Simulation summary

When the (10-10) facet of trigonal MgLaPd2Ge2 (P-3m1, No. 164) (3.7 Å thick) is calculated with r2SCAN+SOC, the specific surface energy is 1.39 J m-2.
We ran HISS on the (110) facet of tetragonal Sc3NiZn2 (P4/mmm, No. 123) (9.1 Å thick) (remark: doubtful: it includes the strain energy of another functional's geometry) and found that its specific surface energy is 1.45 J m-2.
We ran r2SCAN+D3(BJ)-ATM on the (101) surface of Ca4ZrPd5 (P4/mmm) (10.1 Å film) and found that its specific surface energy is 1.49 J m-2.
When the (010) facet of orthorhombic Pd6Ag5Bi (Cmmm, No. 65) (18.7 Å thick) is calculated with hybrid DFT (HSE06) (remark: doubtful: it includes the strain energy of another functional's geometry), the specific surface energy is 1.05 J m-2.
We ran DFT (r2SCAN) on the (11-20) facet of trigonal HfZrN (P3m1, No. 156) (11.3 Å thick) and found that its specific surface energy is 2.19 J m-2.
When the (110) surface of In6P2As3Sb (P2/m) (10.3 Å film) is calculated with DFT (PBEsol), the specific surface energy is 0.59 J m-2.
We ran DFT (r2SCAN) on the (11-20) facet of trigonal InGaNAs (P3m1, No. 156) (3.8 Å thick) and found that its specific surface energy is 0.52 J m-2.
We ran SG4 on the (001) facet of orthorhombic InI2 (Pnna, No. 52) (5.5 Å thick) (remark: doubtful: it includes the strain energy of another functional's geometry) and found that its specific surface energy is 0.00 J m-2.
When the (100) facet of tetragonal EuRh2Ge2 (I4/mmm, No. 139) (8.2 Å thick) is calculated with DFT (PBEsol), the specific surface energy is 1.61 J m-2.
We ran DFT (r2SCAN) on the (010) facet of monoclinic PdAu6In2 (C2/m, No. 12) (8.2 Å thick) and found that its specific surface energy is 1.03 J m-2.
We ran rMS-RPBEl on the (11-20) surface of NaAgCdSe2 (P3m1) (4.3 Å film) (remark: doubtful: it includes the strain energy of another functional's geometry) and found that its specific surface energy is 0.20 J m-2.
We ran SCAN on the (010) facet of brookite TiO2 (13.8 Å thick) (remark: doubtful: it includes the strain energy of another functional's geometry) and found that its specific surface energy is 1.21 J m-2. Experimentally, TiO2 (brookite, Pbca) has a mean surface energy of 1 J/m² (calorimetry).
We ran DFT (r2SCAN) on the (100) surface of WMo (P4/nmm) (6.7 Å film) and found that its specific surface energy is 3.35 J m-2.
We ran PET-OMat-S (machine-learned potential) on the (110) facet of tetragonal Ta3W2Ru (P4/mmm, No. 123) (9.0 Å thick) and found that its specific surface energy is 2.79 J m-2.
We ran PET-OMat-S (machine-learned potential) on the (010) surface of AgSnCrSe3 (Cmcm) (7.2 Å film) and found that its specific surface energy is 0.16 J m-2.
When the (100) facet of monoclinic Ti6Ni2N (C2/m, No. 12) (20.1 Å thick) is calculated with hybrid DFT (HSE06) (remark: doubtful: it includes the strain energy of another functional's geometry), the specific surface energy is 2.48 J m-2.